Simulation summary

an O vacancy near the interface of amorphous HfO2 on amorphous Al2O3, 0.1 Å into the amorphous Al2O3 from interface 1 by HISS (remark: one site in one model; the glass itself may hold the carrier; the same calculation in HSE06 missed its lab check) -> transition level above valence band of amorphous HfO2 (-1/-2) 6.28 eV
a-HfO₂/a-SiO₂ interface with a nearby oxygen vacancy, in the amorphous HfO₂, 2.0 Å away from interface 1 by HISS (remark: one site in one model; a metastable level in HSE06; the defect moves or rebonds away from this site; a nearby site is lower; a lower state of another sort isn't counted; a lower structure may be missing; the same calculation in HSE06 missed its lab check) -> transition level above valence band of amorphous HfO2 (+2/+1) 4.97 eV